Computed values

At the r2SCAN with HSE06 band edges level, a fluorine vacancy defect in HoNaRb2F6 in #87 (site 4e at 0 0 0.26, in the growth that favours it most) shows an E_form (EF at midgap) of -1.60 eV.
According to r²SCAN, a (001)-oriented AlMnSi surface in #107 (outermost layer Al, subsurface Mn) has a work function Φ of 3.0 eV.
According to HSE06, a substitutionally disordered alloy of Hf0.625Zr0.375O2 in #61 has a calculated band gap with SOC of 5.63 eV, a calculated smallest direct gap of 5.84 eV and a calculated band-gap bowing of 0.45 eV.
At the r²SCAN level, a (10-10)-oriented apatite-type V3Ba5O12F surface (outermost layer BaO2, subsurface Ba2O, from the bulk band edges) shows an ionization potential (IP) of 5.8 eV.
At the HSE06 level, an arsenic-on-nitrogen substitution adjacent to a silicon-on-gallium substitution in alpha-GaN shows a total magnetic moment in charge state +1 of 0 Bohr magnetons.
According to HSE06, a sulfur-on-fluorine substitution in C6H2PO2F5 in #4 (site 2a at 0.22 0.74 0.64) has a (+1/0) CTL above the VBM of 0.55 eV, a (+1/0) CTL below the CBM of 4.49 eV, a (0/-1) CTL above the VBM of 2.88 eV and a (0/-1) CTL below the CBM of 2.16 eV.
According to r2SCAN+rVV10 with HSE06 band edges, a bromine-on-selenium substitution in InGeSe in #166 (in the growth that favours it most) has a formation energy (charge +1, Fermi level at VBM) of 0.23 eV, a formation energy (charge 0, Fermi level at VBM) of 0.96 eV and a formation energy (charge -1, Fermi level at VBM) of 2.18 eV.
At the HSE06 level, a zinc-on-lithium substitution in beta-Li3PO4 (site 4b at 0.25 0.33 0.5) shows a (+1/-1) CTL above the VBM of 6.16 eV and a (+1/-1) CTL below the CBM of 1.85 eV.
According to r2SCAN with HSE06 band edges, an aluminum-on-magnesium substitution in ordered Mg0.75Zn0.25O in #123 (site 1a at 0 0 0) has a (+1/0) CTL below the CBM of 0.03 eV.
According to r2SCAN with HSE06 band edges, a strontium-on-silver substitution in Ta4Ag2O11 in #167 (in equilibrium with the phases into which the crystal would decompose) (remark: further charges may be stable) has an E_form (EF at midgap) of 0.55 eV.
According to r²SCAN, a (001)-oriented NbTiO4 surface in #8 (outermost layer half a plane of Nb, subsurface O) has a work function Φ of 3.9 eV.
According to r2SCAN+rVV10, ZnSrBaAs2 in #36 has a minimum Zn–As interatomic distance of 2.58 Å, a minimum Sr–As interatomic distance of 3.02 Å and a minimum Ba–As interatomic distance of 3.21 Å.
According to HSE06, C on Al's site next to Hf on Al's site in alpha-Al2O3 in R-3c (remark: C_Al–Hf_Al(0) has rearranged away from the named sites) has a (+2/0) CTL above the VBM of 4.26 eV and a (+2/0) CTL below the CBM of 3.85 eV.
According to r²SCAN, Ba in dilute solid solution in A15 AlNb3 (remark: it replaces Al) has a ΔH_sol at saturation of 3.19 eV and a ΔV on adding the solute of 12.8 Å³ per solute atom.
According to r²SCAN, a (101)-oriented Au2Gd5Sb surface in #140 (outermost layer half a plane of Gd, subsurface Gd and Au) has an isotropic surface stress f (tensile positive) of 0.7 N/m.
At the r²SCAN level, a (100)-oriented Np2Se5 surface in #137 (outermost layer Se, subsurface Np2Se3) shows a vertical relaxation of surface selenium (negative towards the centre of the slab) of -0.34 Å.
According to r2SCAN with HSE06 band edges, interstitial barium in BaGe2O5 in #64 has a (+2/+1) CTL above the VBM of 2.37 eV, a (+2/+1) CTL below the CBM of 1.54 eV, a (+1/0) CTL above the VBM of 2.88 eV and a (+1/0) CTL below the CBM of 1.03 eV.
At the r2SCAN with HSE06 band edges level, a sulfur-on-oxygen substitution in beta-SbO2 in #15 (site 8f at 0.19 0.45 0.68) shows a (0/-2) CTL above the VBM of 3.34 eV and a (0/-2) CTL below the CBM of 0.17 eV.
At the r²SCAN level, a (110)-oriented AlCaB3O7 surface in #67 (outermost layer half a plane of BO, subsurface O) shows a vertical relaxation of surface oxygen (negative towards the centre of the slab) of -0.93 Å and a vertical relaxation of surface boron (negative towards the centre of the slab) of -0.10 Å.
At the HSE06 level, Mg on Zr's site next to Ta on Zr's site in monoclinic ZrO2 in P21/c (remark: the host may rearrange around Mg_Zr–Ta_Zr(+2)) shows a total magnetic moment in charge state +2 of 1 Bohr magnetons.
At the r2SCAN+rVV10 level, a substitutionally disordered alloy of Sn(S0.936O0.064)2 in #164 shows an average first-neighbour Sn–S interatomic distance of 2.57 Å and an average first-neighbour Sn–O interatomic distance of 2.16 Å.
At the DD-RSH-CAM level, a ruthenium-on-tantalum substitution in anosovite-type Ta3N5 (site 8f at 0 0.13 0.56) shows a (-1/-2) CTL above the VBM of 1.62 eV, a (-1/-2) CTL below the CBM of 0.73 eV, a (-2/-3) CTL above the VBM of 2.29 eV and a (-2/-3) CTL below the CBM of 0.06 eV.
At the r2SCAN+U+rVV10 level, a (011)-oriented MnSeO4·5H2O surface in #2 (outermost layer O (out of OH), subsurface half a plane of H, H (out of OH) and H) shows an isotropic surface stress f (tensile positive) of 0.4 N/m.
At the r2SCAN with HSE06 band edges level, a copper vacancy defect in ordered CuAlTe0.5S1.5 in #5 shows a (0/-1) CTL above the VBM of 0.11 eV and a (0/-1) CTL below the CBM of 2.27 eV.
At the HSE06 level, a hafnium-on-gallium substitution adjacent to a zinc-on-gallium substitution in beta-Ga2O3 in #12 shows a binding energy Eb for Hf_Ga^+1 + Zn_Ga^0 -> (Hf_Ga-Zn_Ga)^+1 (energy released on pairing) of 0.16 eV and a binding energy Eb for Hf_Ga^+1 + Zn_Ga^-1 -> (Hf_Ga-Zn_Ga)^0 (energy released on pairing) of 0.56 eV.
According to r2SCAN with HSE06 band edges, an oxygen-on-nitrogen substitution in ordered Sc0.25Al0.75N in #8 (site 2a at 0.56 0 0.25) (remark: further charges may be stable) has a photoluminescence linewidth at 300 K for recombination of a valence-band hole with the defect in charge state 0 of 0.60 eV.
According to r²SCAN, a (100)-oriented ZnCu2Zr surface in #225 (outermost layer ZrZn, subsurface 2 Cu) has a work function Φ of 3.8 eV.
At the r²SCAN level, a (100)-oriented AlHo2 surface in #62 (outermost layer Ho, subsurface Ho) shows a work function Φ of 2.6 eV.
According to HSE06, a (310)-oriented K3O3N surface in #108 (outermost layer O, subsurface K, O and 2 N, from the bulk band edges) has an electron affinity χ of 1.7 eV.
According to r2SCAN+rVV10 with HSE06 band edges, In on Cd's site in CdCON2H4Cl2 in P-1 (remark: further charges may be stable) has a (+1/-1) CTL above the VBM of 3.44 eV and a (+1/-1) CTL below the CBM of 1.82 eV.
At the r2SCAN+U level, a substitutionally disordered alloy of Mo0.25V0.75O2 in #136 shows a heat of mixing of 10.2 meV atom⁻¹, a regular-solution interaction parameter of 0.164 eV per shared site, a net magnetic spin moment μ_spin of 0.42 μB per atom, a mass density of 5.07 g cm⁻³ and a deviation from Vegard's law, (V − V_Vegard)/V_Vegard of 0.1 %.
At the HSE06 level, SiSb2 in Pbam shows a calculated band gap energy Eg of the free-standing monolayer of 1.64 eV.